Calculated properties

[one-shot HSE06 on r2SCAN+rVV10 orbitals and geometries] unsupported 6-cation-layer ZrO₂ (100) slab cleaved from the monoclinic P21/c phase, at -3% biaxial strain, bare (remark: not checked against measurements): surface energy (mean of both faces, relative to the equally strained crystal) = 1.72 J/m², energy relative to the bulk monoclinic (P21/c) phase without strain = 538.4 meV per cation, energy of the equally strained crystal that it was cut from relative to the bulk monoclinic (P21/c) phase without strain = 73.2 meV per cation
[one-shot HSE06 on r2SCAN+rVV10 orbitals and geometries] unsupported 5-cation-layer HfO₂ (1̄11) slab cleaved from the monoclinic P21/c phase, 1×2 cell, bare (remark: not checked against measurements): surface energy (mean of both faces) = 1.13 J/m², energy relative to the bulk monoclinic (P21/c) phase = 306.5 meV per cation
[r2SCAN on r2SCAN+rVV10 geometries] substrate-free alpha-Al₂O₃ film (R3̄c corundum) with (101̄0) orientation and 12 layers of cations, indexed on a 4.8 × 4.8 × 13.0 Å cell, at -2% biaxial strain, bare (remark: not checked against measurements): surface energy (mean of both faces, relative to the equally strained crystal) = 2.30 J/m², energy relative to the bulk α (corundum, R-3c) phase without strain = 387.3 meV per cation, energy of the equally strained crystal that it was cut from relative to the bulk α (corundum, R-3c) phase without strain = 34.2 meV per cation, magnitude of the difference between its faces' vacuum levels = 0.00 eV
[PBEsol on r2SCAN+rVV10 geometries] a free-standing (100) film of 6 cation layers cut from polar orthorhombic (Pca21) Hf0.5Zr0.5O2, polar axis c, Hf and Zr in alternate planes, with 3 H2O taken up on each face per 26 Å² cell (remark: the same calculation in r2SCAN+rVV10 missed its lab check): surface energy (mean of both faces, relative to the crystal and free H2O at 0 K) = -0.57 J/m², energy change from the bare film (per H2O taken up, negative if favorable) = -1.123 eV
[r2SCAN+rVV10] a free-standing (110) film of 3 cation layers cut from rock salt (Fm-3m) GaN, bare (remark: not checked against measurements; unsure, as the film's gap is nearly or fully closed in r2SCAN+rVV10): surface energy (mean of both faces) = 2.65 J/m², energy relative to the bulk wurtzite (P63mc) phase = 2253.0 meV per cation, magnitude of the difference between its faces' vacuum levels = 0.00 eV
[RPBE on rescaled PBEsol geometries] ruthenium metal (101̄2) (space group P6₃/mmc), unreconstructed, terrace ending in a close pair of planes, vicinal to (10-11), second lowest-energy edge termination in PBEsol, whose least coordinated atom is Ru with 7 neighbours (remark: not checked against measurements): surface energy = 2.89 J/m²
[HSE06 on r2SCAN+rVV10 geometries] a free-standing (0001) film of 5 cation layers cut from layered hexagonal (P63/mmc) ZnO, indexed on a 3.4 × 3.4 × 4.4 Å cell, bare (remark: not checked against measurements): surface energy (mean of both faces) = 0.38 J/m², energy relative to the bulk wurtzite (P63mc) phase = 227.4 meV per cation, energy of the crystal that it was cut from relative to the bulk wurtzite (P63mc) phase = 132.1 meV per cation, magnitude of the difference between its faces' vacuum levels = 0.00 eV
[r2SCAN+rVV10//rev-vdW-DF2] IrSi (space group Pnma), (011) surface, outer planes as cut: Ir2/Ir2/Si2/Si2 at depths of 0.0/0.3/1.1/2.1 Å, axes: 5.6 × 3.3 × 6.3 Å (remark: not checked against measurements): surface energy (at mid-range chemical potentials) = 3.33 J/m²
[HSE06 on r2SCAN+rVV10 geometries] 6-cation-layer unsupported (112) slab of anatase TiO₂ (space group I41/amd), with 1 × (O added as a peroxide) on each face per 29 Å² cell (remark: not checked against measurements): surface energy (mean of both faces, relative to the crystal and free O2 at 0 K) = 1.18 J/m², energy change from the bare film (per O added as a peroxide, taking up O2, negative if favorable) = 0.564 eV, magnitude of the difference between its faces' vacuum levels = 0.01 eV, change in ionisation energy from the bare film (from the bulk band edge, mean of both faces) = 0.11 eV
[HSE06 on r2SCAN+rVV10 geometries] (100)-oriented freestanding β-Ga₂O₃ (C2/m) film 2 cation layers thick, indexed on a 12.2 × 3.0 × 5.8 Å cell, bare (remark: not checked against measurements): surface energy (mean of both faces) = 0.49 J/m², energy relative to the bulk β (C2/m) phase = 269.5 meV per cation, magnitude of the difference between its faces' vacuum levels = 0.00 eV
[RPBE//rev-vdW-DF2] niobium trialuminide (211) (space group I4/mmm), outer planes as cut: Nb/Al/Al/Al at depths of 0.0/0.4/0.8/1.3 Å, axes: 3.8 × 3.8 × 8.6 Å (remark: not checked against measurements): surface energy (at mid-range chemical potentials) = 2.32 J/m²
[RPBE//rev-vdW-DF2] Rh₂Si (111) (space group Pnma), outer planes as cut: Rh/Si/Si/Rh at depths of 0.0/0.1/0.3/0.9 Å, axes: 5.5 × 3.9 × 7.4 Å (remark: not checked against measurements): surface energy = 1.85 J/m²
[RPBE on rescaled PBEsol geometries] iridium (301) (space group Fm3̄m), unreconstructed, vicinal to (100) (remark: not checked against measurements): surface energy = 2.78 J/m²
[RPBE//rev-vdW-DF2] dipalladium silicide (101̄0) (space group P6̄2m), outer planes as cut: Pd2Si/Pd/Si/Pd at depths of 0.0/1.5/1.9/2.2 Å (remark: not checked against measurements): surface energy = 1.16 J/m²